Calculated properties

r2SCAN run on Rb2TiF5 (Immm), (010)-oriented surface, 12.6 Å slab finished: net magnetic moment μ = 0.1 μB/atom
PET-OMat-S (machine-learned potential) run on TlGeSbBr6 (P312), (11-20)-oriented surface, 10.7 Å slab finished: surface energy = 0.1 J m-2
HSE06 run on EuRu2As2, (101)-oriented film, approximately 8 Å thick, with Sb on the outermost As sites finished: calculated band gap = 0.0 eV
PET-OMat-S (machine-learned potential) run on Pb5S3Se2 (C2/m) (remark: without LO-TO splitting) finished: highest-frequency Γ mode without LO–TO splitting = 191 cm-1
r2SCAN run on MgPb3S3Se (Cm) finished: hole effective mass mh* harmonically averaged over directions = 0.243 m_e
r2SCAN run on AuHg2InS4 (Pmn21) finished: average volume per atom = 25 Å³/atom
r2SCAN run on In4S3Se3 (Cm), neutral In-site vacancy (V_{In}) (site 3 of 4), 30-atom supercell, referenced to the pure elements finished: E_f = 4.4 eV
BEEF-vdW run on SnGe3Si12 (Cm), neutral Sn antisite on the Ge site (Sn_{Ge}) (site 3 of 3), 48-atom supercell, referenced to the pure elements (remark: doubtful: it includes the strain energy of another functional's geometry) finished: E_f = 0.7 eV
r²SCANh+SOC run on TiPtS3Se (Cm), neutral Ti-site vacancy (V_{Ti}), calculated in a cell of 36 atoms (remark: doubtful) finished: calculated widest DOS gap near the Fermi level EF = 0.573 eV
r2SCAN run on HfAgZn (P4/nmm), (100)-oriented surface, 7.8 Å slab finished: average nearest-neighbor distance = 2.747 angstrom, height difference between the highest and lowest nuclei in the film = 6.713 angstrom, min. internuclear distance = 2.599 angstrom
r2SCAN run on CuGeNO (Pmc21) (remark: doubtful) finished: hole effective mass mh* harmonically averaged over directions = 1.132 m_e
MACE-MPA-0 (machine-learned potential) run on Zr3Au2In (P4/mmm), substitutional Hf on the Zr site (Hf_{Zr}) (next to 4 Au, 4 In and 4 Zr), 1/12 substitution finished: substitution energy E_sub = 0.2 eV
PBEsol run on Y2CrAgC (P4/mmm), neutral Y-site vacancy (V_{Y}), calculated in a cell of 30 atoms finished: DOS near EF (about ±0.4 eV) = 0.649 states/eV per atom, spin polarization ratio near the Fermi energy = -11.28 %, net magnetic moment of the simulation cell (spin only) = 13.48 μ_B, maximum local spin moment = 1.952 μ_B
r²SCAN+D3(BJ) run on BaBi2O4 (C2/m) finished: heat of formation = -1.9 eV/atom
r2SCAN run on Ti2Pd2Sn (R-3m) finished: net magnetic moment μ = 0.4 μB/atom
r2SCAN run on TiCoPtAl (I-4m2) finished: average volume per atom = 14 Å³/atom